Ga₂Er in P6/mmm, under biaxial strain of +1% in the (101̄0) plane, other dimensions fixed by PBEsol => electronic density of states near the Fermi level (within about 0.2 eV) 1.868 states/eV per atom, Fermi velocity averaged over the Fermi surface 1.633 10⁵ m/s, spin polarization near the Fermi level -74.34 %, largest atomic spin magnetic moment 2.479 μB, strain energy Es 1.933 meV per atom, mean in-plane stress σ∥ (positive = tensile) 1.543 GPa
In₂CuLiTe₄ in I4̄, biaxially strained by +2% in the (001) plane by optB88-vdW => theoretical direct band gap 0.625 eV
Ni₇Pd₂Fe₂Mn in Pmm2, under uniaxial strain of -0.8% in the [010] direction by SevenNet-l3i5 (machine-learned potential) => strain energy Es 0.297 meV per atom, σ_uniaxial (tensile > 0) -0.993 GPa
hexagonal CdSe by PBEsol (remark: without LO-TO splitting) => maximum zone-center phonon frequency (no LO-TO splitting) 184 1/cm
SnSe₂, two-dimensional crystal, strained +0.5% along both in-plane axes by PBE => ionization potential 6.09 eV
Hf₂BiKO₆ in Fm3̄m by r2SCAN => mass density 8.490 g/cc, ⟨dNN⟩ 2.216 Å, cell parameter a 8.186 Å, average K-site bond length (12 nearest neighbors) 2.894 Å
GeSiO4 in P-6m2, on the lattice of HfSiO4 by r2SCAN (remark: doubtful) => hole conductivity effective mass (directional harmonic mean) 2.092 m0
Sn₄Cu₃Au in C2 by r2SCAN => cell parameter a 11.10 Å, lattice parameter b 7.294 Å, length of lattice vector c 8.409 Å, mass density 9.082 g/cc, ⟨dNN⟩ 2.604 Å, β (conventional cell) 112.2 °
MgGa2O4 in R3m by MACE-MPA-0 (machine-learned potential) => VRH shear modulus G 74.39 GPa, VRH-averaged elastic modulus E 193.1 GPa, total-energy difference E − E_Imma 20.78 meV per atom, Voigt-Reuss-Hill Poisson ratio ν_VRH 0.298, speed of sound (longitudinal, polycrystalline) 7.135 km/s, aggregate shear-wave velocity VS 3.829 km/s
Hf3VS8, sheet by PBEsol => ⟨dNN⟩ 2.444 Å, vertical distance between the top and bottom atoms 2.975 Å, cell parameter a 7.003 Å, average Hf-site bond length (6 nearest neighbors) 2.514 Å
ZrTiN2 in P4/mmm by RPBE => mean atomic volume 11.2 Å3/atom
Nb3W3Al2 in R32 by LDA (remark: doubtful: it includes the strain energy of another functional's geometry) => enthalpy of formation -0.12 eV per atom
Ge₃Si in P3m1 by PBE => cell parameter a 4.005 Å, length of lattice vector c 6.610 Å, mass density 4.449 g/cc, ⟨dNN⟩ 2.450 Å
CoCu in P3m1 by MEAM (force field) => mean atomic volume 11.5 Å3/atom
AlGa₃As₃Sb in Pm by PET-OMat-S (machine-learned potential) => ΘD (elastic) 305.3 K
IrMo in Pm3̄m by rSCAN => electronic density of states near the Fermi level (within about 0.2 eV) 1.831 states/eV per atom, Fermi velocity averaged over the Fermi surface 4.220 10⁵ m/s, total-energy difference E − E_P3̄m1 227.7 meV per atom
GaAl6N7 in R3m, -1% biaxial strain in the (0001) plane by PBEsol => cell parameter a 3.077 Å, length of lattice vector c 53.49 Å, mass density 3.745 g/cc, ⟨dNN⟩ 1.888 Å, min. N–1NN distance 1.883 Å, maximum distance from N to its first-shell neighbors 1.950 Å
VHf₂N₃ in Immm, ferromagnetic by r2SCAN => electronic density of states near the Fermi level (within about 0.4 eV) 0.263 states/eV per atom, spin polarization near the Fermi level 15.08 %, largest atomic spin magnetic moment 1.758 μB
Al₂AsSb in P3m1 by PBE => bulk modulus K 56 GPa
rhombohedral FeBiO₃, biaxially strained by +1.5% in the (0001) plane by PBE+U => largest atomic spin magnetic moment 4.061 μB; vs experiment: unstrained FeBiO3 (perovskite, R3c): ordered moment = 3.7 μB (for Fe, neutron diffraction)
Zn₃Zr in P6₃/mmc by PBE => mean atomic volume 16.5 Å3/atom
MoTaSe₄ in P2/m by LDA => electronic density of states near the Fermi level (within about 0.2 eV) 0.538 states/eV per atom
ReMoS₂Se₂ in P3m1 by PBE+D3(BJ) => cell parameter a 3.183 Å, length of lattice vector c 12.36 Å, mass density 7.721 g/cc, ⟨dNN⟩ 2.437 Å
CuAu₂Co in C2/m by EAM (force field) => lowest optical-branch frequency at the BZ center (negative for an imaginary mode) 86.29 1/cm
Ba2PdO3 in Immm by LDA => electronic density of states near the Fermi level (within about 0.2 eV) 0.158 states/eV per atom
Nb₃AsP₂ in Cm, biaxially strained by -1% in the (010) plane by PET-MAD-S 1.6 (machine-learned potential) => mean atomic volume 16.3 Å3/atom
Heusler AlFe₂V, ε = -4.5% along [001], all other strain components zero by LDA => strain energy Es 37.22 meV per atom, σ_uniaxial (tensile > 0) -25.73 GPa
fcc Cu, under biaxial strain of +2% in the (001) plane, other dimensions fixed by PBE => theoretical band gap 0.00 eV; vs experiment: unstrained Cu (Fm-3m): band gap = 0 eV (a metal, no gap)
Al₅GaP₆ in P3m1, cell parameters taken from GaAl₅As₆ by PBE => ⟨dNN⟩ 2.481 Å, average P-site bond length (4 nearest neighbors) 2.483 Å
AuGaSSe in R3m by PBE+D3(BJ) => enthalpy of formation -0.28 eV per atom
2H-NbLiS₂, at p = 4 GPa by PBE => total (electronic + ionic) dielectric constant 14.7
Ga2PAs in Pmn21 by GW (G0W0@PBE) => theoretical direct band gap 1.679 eV; vs experiment: GaP0.5As0.5 (alloy, F-43m): smallest direct gap = 2.04 eV (polycrystal, 1e+17 carriers per cm³, 300 K, electroreflectance)